Simulation summary

formula & symmetry & system & functional & remark & log10 of the net-transport (not tracer) diffusivity of whole formula units in cm²/s at 100 °C (along c) & log10 of the net-transport (not tracer) diffusivity of whole formula units in cm²/s at 300 °C (along c) & log10 of the net-transport (not tracer) diffusivity of whole formula units in cm²/s at 400 °C (along c) \\
\hline
Pd2Si & P-62m & 0.2 at.% excess Si & RPBE + transition-state theory with r2SCAN vibrations & the same calculation in r2SCAN missed its lab check on diffusion in compounds; the vibrations may not be converged with the k-points; the crystal distorts easily, so it may depend on the cell; may be far off, as the crystal is nearly unstable; a lower path may exist & -20.3 & -14.2 & -12.5 \\